Simulation summary

Compound & Case & Theory & Remark & Core-level Ru 3d5/2 binding energy (from the Fermi level, calibrated to one measured line) [eV] & Core-level Ru 3d5/2 binding-energy shift (relative to the substrate's own line) [eV] \\
\hline
O(2×2)/Ru(0001) surface with hcp-site O at 1/4 ML coverage & surface Ru atom (bonded to 9 Ru, and to C of the adsorbate; 1.2 Å below the adsorbate-free surface's top heavy atom) beside intact adsorbed CF3, 0.99 nm⁻² coverage & PBEsol ΔSCF on r2SCAN+rVV10 geometries & its lab check passed, but had no case like this & 279.61 & -0.38 \\